Calculated properties

PBEsol on r2SCAN geometries gives Mg at the Rh position in orthorhombic RhSi (Pnma) (remark: not checked against measurements) a solution energy of Mg relative to bulk Mg and bulk Rh of 2.11 eV.
DFT-r2SCAN predicts that PdSi (Pnma) (MnP-type structure, axes b < a < c, in tension along [001], other stresses relaxed) has a volume change at 15% tensile strain of 1.1 %, a volume change at 17.5% tensile strain of 1.0 % and a volume change at 20% tensile strain of 0.6 %.
PBEsol ΔSCF on r2SCAN+rVV10 geometries predicts that an N atom (in a molecule with no bond to the surface; bonded to 3 Si) of intact adsorbed trisilylamine on amorphous Al₂O₃ surface at a coverage of 7.2 OH per nm² (coverage 0.90 per nm²) (remark: not checked against measurements; one small patch, and a learned potential made the glass; the surface is metastable, as it has a lower form) has a XPS chemical shift of N 1s vs. N bonded to 3 Si in SiH₃(NSi₂H₆)(g) of -1.33 eV.
DFT-PBEsol predicts that cation-codoped polar orthorhombic HfO₂ containing Y (3.12% of cation sites) and V (3.12% of cation sites) (stress-free, one quasi-random Hf30YVO64 cell, single domain, axis 1 the long one and 3 along the polarization as counted from fluorite) (remark: not checked against measurements) has a stiffness coefficient C11 of 321 GPa, a stiffness coefficient C22 of 373 GPa, a stiffness coefficient C33 of 371 GPa, a stiffness coefficient C23 of 121 GPa, a stiffness coefficient C13 of 97 GPa and a stiffness coefficient C12 of 121 GPa.
r2SCAN molecular dynamics gives the recoil ejection of AlH from the surface of initially clean Al(111) with 10.9 H atoms added per nm² (kick along the outward normal to the group AlH as a whole, which has 3 Al-Al and 3 Al-H bonds to the surface and whose Al lies 1.58 Å below the highest atom, 0.83 nm² cell at 0 K) (remark: this method missed its lab check on differences between elements' cohesive energies; the fragment may still share charge with the slab where its flight was stopped) a recoil threshold E_th, Al removed as AlH₄ of 4.12 eV.
DFT-PBEsol gives a 3-atom Sb cluster on TiN(111), with a full layer of F in the places of the next N (unreacted with the surface) (remark: the same calculation in r2SCAN+rVV10 missed its lab check; an idealized termination) an energy change on going from the flat-lying to the heaped or upright form of 0.00 eV.
PBEsol on r2SCAN geometries predicts that dissolved Sb in Pd2Si (P-62m) (rich limits set by the pure elements or spontaneous vacancies, ignoring other compounds) (remark: not checked against measurements; a lower, disordered structure isn't counted; this route is in doubt) has an equilibrium interstitial diffusion activation energy Q in the Pd-rich limit, measured from its lowest-energy site of 5.97 eV and an equilibrium interstitial diffusion activation energy Q in the Si-rich limit, measured from its lowest-energy site of 3.75 eV.
DFT-r2SCAN predicts that an extra Mg atom in amorphous La2Si2O7 (Fermi level at mid-gap) (remark: not checked against measurements; a learned potential made the glass) has a stable charge state q of 2 e.
harmonic transition-state theory on RPBE//rev-vdW-DF2 predicts that the reaction Ru(Me-amd)2(CO)2* → Ru(Me-amd)2(CO)* + CO* on Ru(10-15) precovered with 1.8 Me-amd per nm² (1.69 nm² cell, Me-amd: N,N'-dimethylacetamidinate) (remark: may be too fast, as any rise to the separated fragments isn't counted; the reactant is unbound in this method, so this means little) has a base-10 logarithm of the forward reaction rate constant in s⁻¹ at 200 °C of 5.3, a base-10 logarithm of the forward reaction rate constant in s⁻¹ at 300 °C of 6.6 and a base-10 logarithm of the forward reaction rate constant in s⁻¹ at 400 °C of 7.5.
HSE06 on r2SCAN+rVV10 geometries predicts that polar orthorhombic ZrO₂ (No. 29) with 3.12% of the anions replaced by N and 1.56% of the O sites vacant to balance charge (clamped to the polar phase's (111) plane at 0% biaxial strain, in its own lowest orientation, Zr32O61N2 cell) (remark: not checked against measurements) has a computed bandgap energy (counting any defect levels) of 4.64 eV.
LC-ωPBE-D3(BJ)/SMD//B3LYP-D4 gives the aqueous cleavage of the B-O bond of BF2-OSi(OH)3 (a cluster model of borosilicate glass) by H3PO4 with H3O⁺ (3 further explicit waters, etchant at 1 mol/L, its parts already together, associative path) (remark: this method missed its lab check; the change with temperature is unreliable) a log10 of the per-bond transition state theory rate in s⁻¹ at 80 °C with 1 M preformed etchant complex of 4.7 and a log10 of the per-bond transition state theory rate in s⁻¹ at 160 °C with 1 M preformed etchant complex of 4.4.
r2SCAN+rVV10 gives a surface O atom (bonded to H and Al, and to Al of the adsorbate; donating an H bond to O; level with the adsorbate-free surface's top heavy atom) beside intact adsorbed AlMe2Cl on (10-10)-oriented AlN whose outermost Al atoms each carry one OH and whose outermost N atoms each carry one H (coverage 1.08 per nm²) (remark: the surface is metastable, as it has a lower form) an O-H bond distance of 1.01 Å, an O-Al bond distance of 1.79 Å, a distance from surface O to the bonded Al atom of the adsorbate of 1.87 Å and a H-bond distance between its own H and the accepting O atom of 1.60 Å.
G0W0@ωB97X-D3(BJ)//ωB97X-D3(BJ) predicts that gaseous CoCl2(thf) (name: dichloro(tetrahydrofuran)cobalt) (remark: not checked against measurements) has an E_B of occupied level 13 (numbered from the HOMO, degenerate levels grouped) of 12.0 eV, an E_B of occupied level 14 (numbered from the HOMO, degenerate levels grouped) of 12.8 eV, an E_B of occupied level 15 (numbered from the HOMO, degenerate levels grouped) of 12.8 eV, an E_B of occupied level 16 (numbered from the HOMO, degenerate levels grouped) of 13.1 eV, an E_B of occupied level 17 (numbered from the HOMO, degenerate levels grouped) of 13.2 eV and an E_B of occupied level 18 (numbered from the HOMO, degenerate levels grouped) of 13.4 eV.
TASK on r2SCAN geometries predicts that InP (F-43m) with a substitutional calcium concentration of 1.2×10²¹ cm⁻³ (6.25% of the indium sublattice) (periodic array of neutral dopants, at the undoped r2SCAN+rVV10 lattice, no spin-orbit coupling) (remark: not checked against measurements) has a VBM energy of the doped crystal relative to the pristine VBM, after alignment at the host cores of 0.035 eV, an unfolded spectral weight of the valence band maximum of 95 %, a calcium character of the valence band edge of 2.6 %, a CBM shift upon doping, with host-core alignment of 0.190 eV, a conduction-band-edge spectral weight after doping of 89 % and a Ca-projected weight of the conduction-band edge of 0.1 %.
r2SCAN+rVV10//rev-vdW-DF2 gives the reaction Ir(CH2CHCH2)(CO)3* → Ir(CO)3* + CH2CHCH2* on Ir(111) precovered with 7.4 O per nm² (1.61 nm² cell) (remark: the same calculation in rev-vdW-DF2 missed its lab check on clean surfaces' barriers; a ligand is bound by another atom than usual; an adsorbed state may be short-lived; the barrier may be far too high, as the path may not begin at the reactant's lowest pose; a lower path, on which other bonds change too, may exist) a transition-state energy relative to the adsorbed reactant of 1.50 eV.
LAK ΔSCF on r2SCAN geometries predicts that an In atom (neighbours O at 2.08, 2.11, 2.13 and 2.18 Å; H at 1.84 Å; nearest metal Zn at 3.27 Å; 1.84 Å from the defect) at an O vacancy holding one H (charge -1; as H on metal; the missing O was bonded to 4 In; nearest metals In at 1.9 Å, In at 2.1 Å, In at 2.4 Å, In at 2.9 Å and Ga at 3.5 Å) in amorphous multicomponent oxide with In, Ga and Zn cations in a mole ratio of 3:2:1 (remark: not checked against measurements; a learned potential made the glass; it may ionize in a larger cell; metals trap two of the electrons, and in HSE06 such forms are almost never as stable as charge +1; without the cell's charged background, about 0.2 eV higher per unit of positive charge) has a XPS chemical shift ΔE_b of the In 3d level relative to its mean in the defect-free film of -0.15 eV.